First-principles data

- InGaZnO₄ (amorphous, low density, 5.24 g/cm³), Ga atom (bonded to 4 O; 3.86 Å from the defect) at an O vacancy (charge 0; the missing O was bonded to 2 Ga and 1 Zn; nearest metals Ga at 1.3 Å, Ga at 1.5 Å, Zn at 3.1 Å, Ga at 3.9 Å and In at 3.9 Å): DFT-r2SCAN (remark: such values missed their lab check; a learned potential made the glass) quadrupole coupling C_Q of ⁷¹Ga -7.7 MHz, field-gradient asymmetry η 0.66
- Mn-substituted InGaZnO₄ (R3m, 11.1% of the Ga sublattice, 1.4×10²¹ cm⁻³), crystal with Ga and Zn in separate layers, periodic array of neutral dopants, at the undoped r2SCAN lattice: DFT-r2SCAN (remark: not checked against measurements) mean linear lattice strain if the cell were freed 0.033 %, lattice strain along c if the cell were freed -0.259 %, lattice strain perpendicular to c if the cell were freed 0.178 %, linear lattice strain per dopant density 0.24 Å³, computed change in the band gap from the dopants' lattice strain alone 0.004 eV
- initially bare Mo(110), then modified (added F: 7.2 per nm²), recoil ejection of MoF from the surface, kick along the outward normal to the group MoF as a whole with ligands that it shared with its neighbours, which has 10 Mo-Mo, 1 Mo-F and 2 F-Mo bonds to the surface and whose Mo lies 1.40 Å below the highest atom, 0.84 nm² cell at 0 K: r2SCAN molecular dynamics (remark: not checked against measurements) outward kinetic energy left to the MoF once it has escaped (estimated after a recoil of 9.206 eV) 0.07 eV, outward kinetic energy left to the MoF once it has escaped (estimated after a recoil of 9.712 eV) 0.54 eV, outward kinetic energy left to the MoF once it has escaped (estimated after a recoil of 12.38 eV) 3.23 eV
- wurtzite GaN [P63mc], Fe on Ga's site next to O on N's site, charge +1, spin 5/2, about Cs symmetry, nucleus: N with 1 Fe at 1.94 Å and 3 Ga at 1.95 to 1.96 Å, 1.94 Å from the atom with the most spin: DD-PBE0 on HSE06 geometries isotropic ¹⁴N hyperfine coupling a 4.80 MHz, axial ¹⁴N hyperfine coupling b (A∥ = a + 2b) 0.98 MHz, quadrupole coupling eQVzz/h of ¹⁴N -0.60 MHz, net spin on the atom (in its Voronoi cell) 0.193 electrons
- non-crystalline SiO₂ with F, in reconstructed form, one impact of a neutral 35 eV Ar atom, incident along the normal, aimed at a point 0.1 Å from the highest atom, which is F, on a line that passes 0.10 Å from F 0.8 Å above the top and 1.02 Å from Si 0.4 Å below the top, slab at 0 K, depths below the host's highest atom, negative above it: r2SCAN molecular dynamics (remark: one trajectory, not a mean; a learned potential made the glass) distance from the projectile to its nearest atom (at 1 fs) 3.22 Å, distance from the projectile to its nearest atom (at 6 fs) 2.57 Å, distance from the projectile to its nearest atom (at 11 fs) 1.94 Å, distance from the projectile to its nearest atom (at 16.6 fs) 1.46 Å, distance from the projectile to its nearest atom (at 18 fs) 1.44 Å, distance from the projectile to its nearest atom (at 30.6 fs) 2.37 Å
- the first intermediate in the aqueous cleavage of the Si-O bond of Si(OSiH3)(OH)2-OH (a cluster model of SiO2) by H3PO4 with H3O⁺, 3 further explicit waters, etchant at 1 mol/L, its parts already together, associative path; at this point: adduct: B3LYP-D4/C-PCM Si-O distance (bond to the leaving group) 1.659 Å
- Sn-doped Ir Σ5 (310)[001] symmetric tilt grain boundary (fcc), one solute atom per 0.94 nm²: DFT-r2SCAN (remark: not checked against measurements) free-surface segregation energy from a substitutional site in bulk Ir (negative if bound) (solute at its most stable site on either fracture surface) -3.09 eV
- amorphous In-Ga-Zn oxide (In:Ga:Zn = 1:4:1), O atom (of a hydroxyl; neighbours Ga at 1.84 Å (which has 5 O), Zn at 1.93 Å (4 O); H at 0.993 Å; 0.99 Å from the defect) at interstitial H (charge +1; as a hydroxyl; nearest metals Zn at 2.5 Å, Ga at 2.5 Å, Ga at 2.6 Å, Zn at 2.6 Å and Ga at 2.7 Å): DFT-r2SCAN (remark: such values missed their lab check; a learned potential made the glass) quadrupole coupling C_Q of ¹⁷O 6.36 MHz, field-gradient asymmetry η 0.81